Computed values

* hydroxylated low-cristobalite SiO2(101) with 4.9 non-geminal silanols per nm², etch step (*O)3Si(OH) + H2O(g) + H2O(g) → (*O)2Si(OH)2 + *OH + H2O(g) (H2O breaking the Si-O back bond, with a second H2O as the proton's relay), 1.63 nm² supercell: ωB97M-V//r2SCAN+rVV10 with a CCSD(T) cluster correction (remark: r2SCAN+rVV10 missed its lab check on barriers; a higher saddle may lie on the way) intrinsic barrier from the adsorbed state 1.88 eV, apparent activation barrier relative to the separated reactants 0.53 eV, barrier for the reverse step, starting from the adsorbed products 0.46 eV
* otherwise Br-covered Si(001)-2×1, reaction Si2H6(g) → SiH3* + SiH3* (dissociative adsorption) at the two atoms of one dimer (bare Si and bare Si), 2.36 nm² cell: HSE06-D3(BJ)//r2SCAN+rVV10 (remark: r2SCAN+rVV10 missed its lab check on barriers) forward reaction barrier from the adsorbed state 0.72 eV, relative energy of the transition state (zero = separated reactants) -0.08 eV, ΔE‡_rev 2.68 eV, maximum uphill energy along the reaction pathway, from any state to any later one 0.72 eV